First-principles data

According to PBEsol ΔSCF on HSE06 geometries, a Si atom (bonded to 1 F at 1.59 Å, 2 O at 1.62 to 1.63 Å and 1 Si at 2.28 Å; bonded to the added F; 0.4 Å into the amorphous SiO2 from the interface) at a regular Si-Si bond with added 2 F (charge 0; 0.6 Å into the Si from the interface) in a stack of SiO2/Si(001) (model 3) (remark: atoms' shifts narrowly missed their lab check; one small model of the interface; atoms move off their sites; the frozen core made Si's shifts 12% too large in test molecules; includes this model's interface dipole) has a Si 2p BE shift (zero at the mean line inside defect-free Si) of 2.63 eV, a Si 2p initial-state shift with respect to the average binding energy in the interior of the silicon without the defect of 1.29 eV and a Si 2p final-state shift, referenced to the mean peak position in the interior of the pristine Si of 1.34 eV.